Relaxed structures from a DFT study of La on Al's site next to a vacancy of Al in Al2O3 (R-3c)

They can include metastable forms, forms that only their symmetry keeps from distorting, and reference structures, such as a clean host or a free molecule. Many lattices were held, and may come from another functional. Learned potentials proposed many of the starting structures, and made any amorphous part.

A supercell with the defect (74 Al, 1 La and 114 O atoms, charge -3), relaxed in r2SCAN:
189
Lattice="4.7596 10.9917 -4.3321 7.1393 -9.6178 -4.3321 -11.8989 -1.374 -4.3321" pbc="T T T"
Al -0.015 -0.023 -11.077
Al -2.371 1.369 -10.557
Al 2.389 1.357 -10.602
Al -0.069 -2.759 -10.529
O -0.911 -4.192 -9.753
O 1.628 -2.862 -9.753
O -0.715 -1.246 -9.76
O -3.306 0.007 -9.77
O 1.469 -0.004 -9.768
O 6.219 0.012 -9.765
O -0.692 1.292 -9.81
O 1.654 2.85 -9.774
O -3.102 -5.404 -9.73
O -3.12 -2.883 -9.724
O 4.026 -1.261 -9.744
O 4.033 1.271 -9.748
O -3.107 2.862 -9.721
O -0.918 4.141 -9.739
O -3.118 5.372 -9.733
Al 0.004 -5.509 -8.898
Al -4.752 -5.432 -8.896
Al 2.371 -1.378 -8.906
Al 7.035 -1.403 -8.863
Al -4.752 2.737 -8.897
Al 4.783 2.747 -8.926
Al -0.002 2.751 -8.919
Al -2.352 6.839 -8.905
Al -2.384 -1.379 -8.704
Al 9.408 -0.122 -8.536
Al 0 0.005 -8.452
Al -4.797 -8.17 -8.418
Al -2.361 -4.127 -8.428
Al 2.354 -4.124 -8.402
Al -4.764 -0.002 -8.444
Al 4.742 0.019 -8.429
Al -2.375 4.102 -8.399
Al 2.387 4.113 -8.425
Al -4.704 8.242 -8.427
O -3.85 -9.637 -7.655
O -1.608 -2.712 -7.695
O -3.924 -1.361 -7.697
O -1.601 -0.041 -7.716
O 10.289 1.479 -7.655
O -1.648 -8.359 -7.592
O 0.734 -6.764 -7.579
O -4.03 -6.745 -7.572
O -6.219 -5.477 -7.56
O -1.459 -5.529 -7.586
O 3.285 -5.485 -7.565
O -4.016 -4.225 -7.555
O 0.717 -4.237 -7.584
O 5.465 -4.214 -7.588
O -6.395 -2.629 -7.587
O 3.1 -2.634 -7.589
O 0.915 -1.367 -7.578
O 5.636 -1.365 -7.585
O -6.419 -0.096 -7.598
O 3.101 -0.106 -7.597
O 7.827 -0.12 -7.553
O -4.031 1.483 -7.576
O 0.75 1.499 -7.624
O 5.491 1.495 -7.591
O -6.215 2.731 -7.577
O -1.457 2.74 -7.596
O 3.308 2.74 -7.603
O -4.033 4.011 -7.571
O 0.729 4.016 -7.597
O 5.476 4.013 -7.581
O -6.403 5.542 -7.564
O -1.649 5.599 -7.571
O 3.115 5.587 -7.61
O -3.838 6.856 -7.572
O 0.92 6.864 -7.557
O -6.401 8.133 -7.629
O -1.652 8.125 -7.566
O -6.433 -8.313 -7.522
O 7.804 -2.674 -7.502
O 10.426 -1.44 -7.463
O 8.042 2.793 -7.539
O -3.993 9.731 -7.546
Al -2.358 1.219 -6.76
Al 2.373 1.381 -6.756
Al -2.378 -6.874 -6.737
Al 2.375 -6.882 -6.714
Al -7.148 -6.848 -6.707
Al 9.483 -2.768 -6.706
Al -0.134 -2.694 -6.74
Al 4.746 -2.734 -6.728
Al -4.636 -2.65 -6.733
Al -7.138 1.362 -6.739
Al 7.152 1.372 -6.733
Al -4.768 5.485 -6.717
Al 0.029 5.506 -6.717
Al 4.721 5.488 -6.737
Al -2.339 9.639 -6.731
Al -4.757 -5.47 -6.253
Al 0 -5.481 -6.275
Al -7.119 -1.398 -6.278
Al 2.35 -1.385 -6.264
Al -9.517 2.741 -6.269
Al -4.735 2.739 -6.261
Al 4.761 2.734 -6.271
Al -0.019 2.755 -6.291
Al -2.396 6.868 -6.258
Al 7.124 6.862 -6.255
Al 4.762 -5.475 -6.248
Al 7.159 -1.352 -6.222
Al 2.37 7.093 -6.235
O 1.661 0.133 -5.452
O 6.364 0.131 -5.458
O -0.92 1.396 -5.486
O 1.659 2.664 -5.465
O 1.673 -8.144 -5.413
O 6.219 -7.761 -5.374
O -0.913 -6.882 -5.432
O 3.794 -6.805 -5.385
O -3.106 -5.625 -5.42
O 1.628 -5.602 -5.404
O 6.424 -5.46 -5.434
O -5.472 -4.023 -5.39
O -0.728 -4.033 -5.446
O 4.03 -3.996 -5.412
O -7.985 -2.812 -5.431
O 1.471 -2.782 -5.444
O 6.197 -2.705 -5.393
O -9.952 -1.501 -5.396
O -5.5 -1.488 -5.443
O 4.006 -1.479 -5.419
O -7.829 0.117 -5.42
O -3.154 0.129 -5.376
O -10.45 1.37 -5.43
O -5.68 1.392 -5.418
O 3.834 1.376 -5.431
O -7.869 2.623 -5.414
O 6.401 2.645 -5.416
O -3.116 2.668 -5.409
O -5.485 4.219 -5.409
O -0.734 4.235 -5.419
O 4.026 4.187 -5.415
O -3.324 5.502 -5.412
O 1.449 5.517 -5.416
O 6.222 5.474 -5.41
O 4.027 6.647 -5.408
O -0.789 6.732 -5.392
O 6.404 8.343 -5.406
O 4.077 -9.66 -5.319
O -3.302 -2.754 -5.32
O -0.716 -1.498 -5.346
O 1.445 8.245 -5.286
O 3.634 9.052 -5.292
Al -2.356 -4.172 -4.566
Al 2.388 -4.121 -4.578
Al -9.471 0.022 -4.575
Al -4.81 0.002 -4.593
Al 4.758 0.003 -4.58
Al 0.031 0.052 -4.588
Al -2.388 4.146 -4.572
Al 2.357 4.144 -4.604
Al 4.671 -8.171 -4.498
Al 4.778 8.072 -4.467
Al -2.387 -1.369 -4.436
Al 2.351 -6.849 -4.085
Al -4.778 -2.788 -4.082
Al 0.059 -2.762 -4.12
Al 4.773 -2.728 -4.076
Al -7.123 1.376 -4.092
Al -2.422 1.441 -4.146
Al 2.382 1.396 -4.111
Al 4.742 5.428 -4.096
Al -0.006 5.507 -4.091
O -1.531 -0.007 -3.532
O -1.65 -2.858 -3.388
O -4.02 -1.253 -3.386
O 0.857 -1.31 -3.358
O 0.729 1.369 -3.356
O -6.211 0.005 -3.267
O 3.325 0.009 -3.274
O -1.665 2.898 -3.268
O 3.111 2.859 -3.252
O 0.921 4.14 -3.262
O 3.102 -5.376 -3.235
O 0.923 -4.138 -3.241
O 3.127 -2.875 -3.245
O -4.024 1.286 -3.225
O 3.096 5.36 -3.246
Al 2.428 -1.374 -2.431
Al -0.006 2.794 -2.439
Al -4.574 -0.07 -1.945
La -0.267 -0.168 -1.572
